Calculated properties

Formula & Symmetry & Case & Theory & Remark & Result \\
\hline
wurtzite GaN & P6$_{3}$mc & V$_{\mathrm{Ga}}$-Al$_{\mathrm{Ga}}$ associate, charge -1, spin 1, about C1 symmetry, nucleus: Ga with 4 N at 1.93 to 1.98 Å, 1.93 Å from the atom with the most spin & PBEsol on HSE06 geometries & - & C$_{Q}$(⁶⁹Ga) 15.9 MHz; atomic spin population (Voronoi partitioning) -0.003 electrons \\
InGaZnO4 & P2/m & Ga on Zn's site next to a vacancy of Zn, Ga and Zn ordered in rows, charge 0, spin 1/2, about Cs symmetry, nucleus: Ga with 5 O at 1.88 to 2.05 Å, part of the defect, 4.85 Å from the atom with the most spin & DD-PBE0 on HSE06 geometries & this charge is never the stable one & C$_{Q}$(⁶⁹Ga) -9.80 MHz; atomic spin population (Voronoi partitioning) 0.000 electrons \\
beta-Ga2O3 & C2/m & C on O's site next to interstitial H, charge 0, spin 1/2, on the O site with 3 Ga at a mean 1.91 Å, about Cs symmetry, nucleus: Ga with 4 O at 1.83 to 1.87 Å, 3.51 Å from the atom with the most spin, mean of 2 alike & DD-PBE0 on HSE06 geometries & this charge is never the stable one; the sign means little, as η is near 1 & C$_{Q}$(⁶⁹Ga) 13.6 MHz \\